Simulation summary

monoclinic Ca$_{3}$Ga$_{4}$Ge$_{2}$(100) surface (#12), Ca-terminated, with Ga beneath and, on the other side, Ge-terminated, with Ga beneath
functional: r2SCAN meta-GGA
mean E$_{surf}$: 0.95 J/m2
directionally averaged mean tensile surface stress f: 0.1 N/m

tetragonal ordered Hg$_{0.75}$Cd$_{0.25}$S(001) surface (#121), terminated by a half layer of Hg, with 2 S beneath
functional: r2SCAN+rVV10
specific surface energy: 0.32 J/m2